PtAu₂ (R-3m, no. 166) by DFT-r2SCAN => average QTAIM atomic volume of Pt 16.7 Å³, average QTAIM atomic volume of Au 16.7 Å³
MgZr₄O₉ (C2/m, no. 12) by DFT-r2SCAN => average QTAIM atomic volume of Mg 5.4 Å³, average QTAIM atomic volume of Zr 10.0 Å³, average QTAIM atomic volume of O 13.3 Å³
BaNi₂As₄ (Fddd, no. 70) by DFT-r2SCAN => average QTAIM atomic volume of Ba 26.3 Å³, average QTAIM atomic volume of Ni 14.7 Å³, average QTAIM atomic volume of As 22.6 Å³
NaPbIn₂Br₆ (R3, no. 146) by r2SCAN+rVV10 => average QTAIM atomic volume of Na 9.8 Å³, average QTAIM atomic volume of Pb 25.9 Å³, average QTAIM atomic volume of In 25.8 Å³, average QTAIM atomic volume of Br 40.9 Å³
Sr₂AgSi₂ (C2/m, no. 12) by DFT-r2SCAN => average QTAIM atomic volume of Sr 20.4 Å³, average QTAIM atomic volume of Ag 26.9 Å³, average QTAIM atomic volume of Si 31.4 Å³
C₁₀H₁₅Cl₂N₃Zn (P-1, no. 2) by r2SCAN+rVV10 => average QTAIM atomic volume of N 12.3 Å³, average QTAIM atomic volume of H 6.5 Å³, average QTAIM atomic volume of Zn 11.1 Å³, average QTAIM atomic volume of C 9.3 Å³, average QTAIM atomic volume of Cl 33.2 Å³
TlHgICl2 (P21/m) by r2SCAN+rVV10 => average QTAIM atomic volume of Tl 31.0 Å³, average QTAIM atomic volume of Hg 21.8 Å³, average QTAIM atomic volume of I 45.1 Å³, average QTAIM atomic volume of Cl 27.7 Å³
Fe2ZrIn (Pmma) by DFT-r2SCAN => average QTAIM atomic volume of Fe 13.8 Å³, average QTAIM atomic volume of Zr 16.4 Å³, average QTAIM atomic volume of In 24.1 Å³